DFT results

According to HISS+SOC, YSc2H3I6 in Cm (remark: doubtful: it includes the strain energy of another functional's geometry) has an energy of mixing from ScHI2 and YHI2 in the R3m structure of 7.822 meV/atom.